compound; symmetry; case; theory; result; experiment
rhombohedral KInS2; R-3m; -; r2SCAN+rVV10; "shear modulus μ 28 GPa; elastic modulus 72 GPa"; -
orthorhombic Li2In3Sn3; Imm2; -; r2SCAN; formation energy from the elements -0.21 eV/atom; -
orthorhombic ZnGeO3; Pca2_1; -; r2SCAN; bulk modulus K 225 GPa; -
monoclinic ordered NaIn0.5Ga0.5Ge2; Cc; temperature: 600, bands: hse06, carriers: holes, doping: 19; AMSET without the carriers' screening of phonons (r2SCAN's bands fitted to HSE06's, with spin-orbit coupling); "μ_h (AMSET, 600 K) 88 cm² V⁻¹ s⁻¹; hole drift mobility along the second-best axis at T = 600 K from AMSET 107 cm² V⁻¹ s⁻¹; relative contribution of polar optical phonons to hole scattering in the pure crystal at 600 K 90 %; hole POP scattering rate at 600 K (undoped crystal) 37.0 per ps; hole mobility at p = 10¹⁹ cm⁻³ and 600 K (AMSET) 73 cm² V⁻¹ s⁻¹; hole conductivity σ_p from AMSET (10¹⁹ holes/cm³, 600 K) 118 S/cm"; -
2H-MoTe2; P63/mmc; temperature: 600, bands: hse06, carriers: holes, doping: 19; r2SCAN's bands fitted to HSE06's (with spin-orbit coupling); energy gap E_g of the band structure used, at the HSE06+SOC level 1.05 eV; -
orthorhombic Sc2Mo3O12; -; -; r2SCAN; net magnetic moment μ 0.00 μB per atom; -
Cu2AgSnP7; P21/m; temperature: 600, bands: hse06, carriers: electrons, doping: 19; strained cells' levels (r2SCAN, without spin-orbit coupling); electron deformation potential 2.3 eV; -
orthorhombic MgGaAlO4; Imma; temperature: 300; r2SCAN; "r2SCAN Boltzmann-transport lattice thermal conductivity κ_l along the best-conducting direction at 300 K 41.66 W m⁻¹ K⁻¹; r2SCAN-BTE orientationally averaged lattice thermal conductivity at 300 K in the isotopically pure limit 41.16 W m⁻¹ K⁻¹; r2SCAN BTE 4ph share of heat-carrying phonon scattering at T = 300 K 2.3 %; κ-weighted median phonon MFP (r2SCAN, BTE, 300 K) 123.5 nm; aa component of the lattice thermal conductivity tensor at 300 K (BTE with r2SCAN force constants) 38.26 W m⁻¹ K⁻¹; b-axis lattice thermal conductivity at 300 K from the Boltzmann transport equation with r2SCAN 40.93 W m⁻¹ K⁻¹"; -
cubic Mo6OsGe; Pm-3; -; isotropic Eliashberg theory in r2SCAN; isotropic Eliashberg T_c 13.4 K; -
rhombohedral Sr2SbI; R-3m; -; r2SCAN+rVV10; "shear modulus μ 16 GPa; elastic modulus 40 GPa"; -
triclinic Sn17Te7S24Cl20; P1; ISPIN = 1; r2SCAN+rVV10; "density 3.82 g/cc; E_coh per atom 3.28 eV/atom"; -
cubic Mg3VS4; Pm-3m; temperature: 300; Boltzmann equation in r2SCAN+rVV10; "average frequency-normalised phonon linewidth at 300 K (Boltzmann transport, r2SCAN) 0.99 %; Wigner coherence term as a fraction of the total lattice thermal conductivity at 300 K (r2SCAN, Boltzmann transport) 1.95 %"; -
hexagonal Mg2Hf3Ge3; P6_3/mcm; -; r2SCAN; "dω/dP of the highest-frequency Γ-point mode 5.31 cm⁻¹ per GPa; mode Grüneisen parameter of the highest-frequency zone-center phonon 1.51; dω/dP of the highest Raman-active mode 4.16 cm⁻¹ per GPa; lowest mode Grüneisen parameter among Γ-point phonons above 50 cm⁻¹ 1.13; bulk modulus B under hydrostatic conditions 108 GPa; maximum zone-center phonon frequency without the nonanalytic correction 379 cm-1"; -
monoclinic Cu3Ti2O6; C2/m; -; r2SCAN+U; bulk modulus K 73 GPa; -
rhombohedral Hg3Mo8Se16; R3m; -; r2SCAN+rVV10; volume per atom 22.3 A^3/atom; -
GaP; P63mc; -; r2SCAN; "shear modulus μ 58 GPa; elastic modulus 142 GPa"; GaP (F-43m): shear modulus 56.5 GPa, Young's modulus 142 GPa
trigonal PbCu2SiS4; P3_121; -; HSE06; calculated energy band gap 2.34 eV; PbCu2SiS4 (α, trigonal): band gap 1.69 eV
Sc6C2O2N; C2/m; -; r2SCAN; "density 3.93 g/cc; formation energy with respect to competing phases 50 meV per atom; E_coh per atom 6.45 eV/atom"; -
Ca4ZrN3; P21/m; -; r2SCAN; "density 3.13 g/cc; formation energy with respect to competing phases 46 meV per atom; E_coh per atom 4.72 eV/atom; total DOS at the Fermi energy 0.27 per eV per atom"; -
Sm5Bi6; P4/nmm; no spin; r2SCAN+rVV10; "density 9.39 g/cc; total DOS at the Fermi energy 0.324 per eV per atom"; -
trigonal ordered K1.5Na0.5TeO3; P-3; -; r2SCAN; bulk modulus K 31 GPa; -
hexagonal ZrZn2; P6_3/mmc; -; r2SCAN; formation energy from the elements -0.37 eV/atom; ZrZn2 (Fd-3m): formation enthalpy -148 kJ/mol, or -0.512 eV/atom (298 K)
Tb2CoGeO6; R-3; -; r2SCAN+rVV10; "density 8.22 g/cc; formation energy with respect to competing phases 56 meV per atom"; -
chalcopyrite ZnGeN2(110); -; -; r2SCAN; VBM depth below vacuum 6.02 eV; -